Simulation summary

crystal & symmetry & method & remark & result \\
\hline
Fm-3m MgO (100)/P4$_2$/ncm AuI (001) junction & - & r²SCAN+rVV10 & - & interfacial work of separation 0.326 J m-2; shortest film–substrate distance 3.40 Å; interface dipole -0.189 eV \\
SrNi2As2 & I4/mmm & r²SCAN+rVV10 & - & atomic volume 17.8 Å^3/atom \\
BAs (001)/WSi$_2$ interface & - & r²SCAN with HSE06 band edges & this method failed a lab check: a barrier's change between two contacts on one III–V crystal; this method failed a lab check: a barrier's change between two nitrides or other such compounds on Si or Ge & n-type SBH 1.61 eV; p-type SBH 0.149 eV \\
Im-3m Li (110)/Pm-3n W (110) junction, lattice match 2 & - & r²SCAN+rVV10 & - & interfacial work of separation 2.49 J m-2; shortest film–substrate distance 2.62 Å; work function of Li minus that of W -1.54 eV \\
P63/mmc Tl(0001) on Cmc21 MoP2(111), fit 4 & - & r²SCAN+rVV10 & - & interfacial work of separation 1.28 J m-2; shortest film–substrate distance 2.74 Å; work function of Tl minus that of MoP$_2$ -1.17 eV \\
W$_3$Ni on Al$_2$O$_3$ & - & r2SCAN & a learned potential made the glass & vacuum WF of the gate electrode with the dielectric removed 4.32 eV; work of adhesion W$_{ad}$ for rigid separation 2.27 J m-2 \\
Im-3m Ta (110)/I4/mmm Ca$_2$ZnN$_2$ (001) junction, lattice match 3 & - & r²SCAN+rVV10 & this method failed a lab check: work of separation & interfacial work of separation 2.28 J m-2 \\
Pmmn Cu3Al(100) on I4/mmm WSi2(110) & - & r²SCAN+rVV10 & - & interfacial work of separation 3.64 J m-2; shortest film–substrate distance 2.50 Å; work function of Cu$_3$Al minus that of WSi$_2$ 0.634 eV \\
P3$_1$21 GaPO$_4$ (0001) with a Fm-3m Pd (111) overlayer & - & r²SCAN+rVV10 with HSE06 band edges & this method failed a lab check: a barrier's change between two metals on one substrate & n-type SBH 3.04 eV; p-type SBH 3.67 eV \\
P6$_3$/mmc Ta$_2$AlC (0001)/Cmcm ZrTe$_5$ (010) junction & - & r²SCAN+rVV10 & - & interfacial work of separation 2.07 J m-2; shortest film–substrate distance 2.70 Å; work function of Ta$_2$AlC minus that of ZrTe$_5$ 0.689 eV \\
P6$_3$/mmc Hf$_2$S (0001)/Pnma GeSe (100) junction & - & r²SCAN+rVV10 & - & shortest film–substrate distance 2.63 Å; interface dipole 0.786 eV \\
Pm-3m ScF$_3$ (110)/I-42d CuInS$_2$ (110) heterostructure & - & r²SCAN+rVV10 with HSE06 band edges & - & valence band offset E$_v$(ScF$_3$) − E$_v$(CuInS$_2$) -5.40 eV; conduction band offset E$_c$(ScF$_3$) − E$_c$(CuInS$_2$) 2.20 eV \\